Simulation summary

Calculations on an O atom (bonded to 3 Ga; 2.78 Å from the defect) at an O vacancy (charge 0; the missing O was bonded to 1 Ga and 3 Zn; nearest metals Zn at 1.7 Å, Ga at 1.8 Å, Zn at 2.2 Å, Zn at 3.3 Å and Zn at 3.5 Å) in low-density amorphous InGaZnO4 (5.53 g/cm³) with HSE06 on r2SCAN geometries (remark: such values missed their lab check; a learned potential made the glass) yield a C_Q(¹⁷O) of 4.83 MHz.